{"compound": "LaScSi2O7", "space_group": "C2", "system": "-3% biaxial strain in the (001) plane", "method": "DFT (PBEsol)", "remark": "doubtful", "hole eff. mass (directional harmonic avg.) [m_e]": 1.665}
{"compound": "GeSiO4", "space_group": "P321", "system": "-2% biaxial strain in the (0001) plane", "method": "DFT (PBEsol)", "hole eff. mass (directional harmonic avg.) [m_e]": 2.122, "E_strained − E_unstrained [meV per atom]": 2.985, "average in-plane stress (tensile positive) [GPa]": -1.382}
{"compound": "Mo4Se5S3", "space_group": "Cm", "system": "-1% uniaxial strain along [010]", "method": "GFN1-xTB (tight binding)", "hole eff. mass (directional harmonic avg.) [m_e]": 1.290, "E_strained − E_unstrained [meV per atom]": 0.756, "σ (uniaxial, tension positive) [GPa]": -1.280}
{"compound": "ordered Cd0.5Zn0.5S", "space_group": "#156", "system": "at 6 GPa", "method": "PBE+D3+SOC", "hole eff. mass (directional harmonic avg.) [m_e]": 0.516}
{"compound": "InAl2N3", "space_group": "#36", "method": "r2SCAN meta-GGA", "hole eff. mass (directional harmonic avg.) [m_e]": 0.675}
{"compound": "Al8Te4Se3S", "space_group": "#156", "method": "r²SCAN+D3(BJ)", "hole eff. mass (directional harmonic avg.) [m_e]": 0.456}
{"compound": "In4TeSe2S", "system": "freestanding sheet", "method": "PBE+D4", "hole eff. mass (directional harmonic avg.) [m_e]": 0.249}
{"compound": "tungsten triselenide", "space_group": "#14", "method": "DFT-LDA", "hole eff. mass (directional harmonic avg.) [m_e]": 0.601}
{"compound": "Sn2PNCl2", "system": "freestanding sheet", "method": "DFT (PBEsol)", "hole eff. mass (directional harmonic avg.) [m_e]": 0.251}
{"compound": "zinc metastannate", "space_group": "#161", "method": "DFT (PBE)", "remark": "doubtful", "hole eff. mass (directional harmonic avg.) [m_e]": 2.433}
{"compound": "Hf2ZrTiS8", "space_group": "P-42m", "system": "at 5 GPa", "method": "DFT-LDA", "remark": "doubtful", "hole eff. mass (directional harmonic avg.) [m_e]": 0.727}
{"compound": "Rb2LuAgI6", "space_group": "#225", "method": "PBE+D3", "hole eff. mass (directional harmonic avg.) [m_e]": 0.476}
{"compound": "NaLiTa2O6", "space_group": "#146", "system": "-1% biaxial strain in the (10-10) plane", "method": "AM05", "hole eff. mass (directional harmonic avg.) [m_e]": 2.474}
{"compound": "InGaAl2O6", "space_group": "#8", "system": "-1.5% biaxial strain in the (010) plane", "method": "DFT-LDA", "hole eff. mass (directional harmonic avg.) [m_e]": 2.671, "E_strained − E_unstrained [meV per atom]": 5.265, "average in-plane stress (tensile positive) [GPa]": -5.421}
{"compound": "GaB2N2P", "space_group": "#156", "system": "on the lattice of AlB2N2P", "method": "DFT (PBE)", "hole eff. mass (directional harmonic avg.) [m_e]": 0.381}
{"compound": "HfSiC2", "space_group": "P3m1", "method": "DFT (PBE)", "remark": "doubtful", "hole eff. mass (directional harmonic avg.) [m_e]": 3.580}
{"compound": "Pb2ZrHfO6", "space_group": "Fm-3m", "method": "r2SCAN meta-GGA", "remark": "doubtful", "hole eff. mass (directional harmonic avg.) [m_e]": 0.767}
{"compound": "spinel germanium nitride", "system": "-1% uniaxial strain along [110]", "method": "DFT (PBE)", "remark": "doubtful", "hole eff. mass (directional harmonic avg.) [m_e]": 0.919}
{"compound": "cubic SrTiO3", "space_group": "Pm-3m", "system": "-1% uniaxial strain along [110]", "method": "r²SCAN+rVV10", "remark": "doubtful", "hole eff. mass (directional harmonic avg.) [m_e]": 1.143}
{"compound": "lead scandium niobate", "space_group": "#123", "method": "DFT (PBEsol)", "remark": "doubtful", "hole eff. mass (directional harmonic avg.) [m_e]": 0.441}
{"compound": "Sr2ScTaO6", "space_group": "#12", "method": "DFT (PBEsol)", "remark": "doubtful", "hole eff. mass (directional harmonic avg.) [m_e]": 2.178}
{"compound": "MgCd2ZnTe4", "space_group": "#8", "system": "+3% shear strain between [100] and [010]", "method": "r2SCAN meta-GGA", "hole eff. mass (directional harmonic avg.) [m_e]": 0.280, "E_strained − E_unstrained [meV per atom]": 1.114, "shearing stress (τ) [GPa]": 0.359}
{"compound": "Hf3GeO8", "space_group": "Pmm2", "system": "at 12 GPa", "method": "DFT (PBEsol)", "remark": "doubtful", "hole eff. mass (directional harmonic avg.) [m_e]": 1.553}
{"compound": "NaPAsI", "space_group": "P4mm", "method": "DFT (PBEsol)", "hole eff. mass (directional harmonic avg.) [m_e]": 0.893, "shear modulus (VRH average) [GPa]": 5.37, "E_Hill [GPa]": 14.50, "polycrystalline Poisson's ratio ν (Hill average)": 0.351}
{"compound": "baddeleyite-type titanium dioxide", "space_group": "#14", "lab value": "TiO2 (anatase, I41/amd): hole mass 0.8 m_e (298 K)", "method": "DFT (PBEsol)", "remark": "doubtful", "hole eff. mass (directional harmonic avg.) [m_e]": 2.502}
{"compound": "H4MgCdO4", "system": "sheet, +2% biaxial strain in its plane", "method": "r2SCAN meta-GGA", "remark": "doubtful", "hole eff. mass (directional harmonic avg.) [m_e]": 1.193}
{"compound": "H4PF", "space_group": "#186", "method": "DFT (PBE)", "remark": "doubtful", "hole eff. mass (directional harmonic avg.) [m_e]": 5.550}
{"compound": "WMo3O12", "space_group": "Pm", "system": "+2.25% shear strain between [010] and [100]", "method": "DFT-LDA", "hole eff. mass (directional harmonic avg.) [m_e]": 1.718}
{"compound": "ordered HfS0.5Se1.5", "space_group": "#156", "system": "+2.4% uniaxial strain along [11-20]", "method": "PBE+D3(BJ)", "hole eff. mass (directional harmonic avg.) [m_e]": 0.253, "E_strained − E_unstrained [meV per atom]": 4.721, "σ (uniaxial, tension positive) [GPa]": 2.681}
{"compound": "thortveitite-type scandium disilicate", "system": "+3% biaxial strain in the (001) plane", "method": "DFT-LDA", "hole eff. mass (directional harmonic avg.) [m_e]": 1.954}
{"compound": "lonsdaleite (carbon)", "space_group": "#194", "system": "-1% biaxial strain in the (0001) plane", "lab value": "unstrained C (diamond, Fd-3m): hole mass 0.75 m_e (298 K)", "method": "rSCAN", "hole eff. mass (directional harmonic avg.) [m_e]": 0.426, "E_strained − E_unstrained [meV per atom]": 6.040, "average in-plane stress (tensile positive) [GPa]": -14.24}
{"compound": "potassium hexafluorobismuthate", "space_group": "#132", "method": "DFT (PBEsol)", "remark": "doubtful", "hole eff. mass (directional harmonic avg.) [m_e]": 6.022}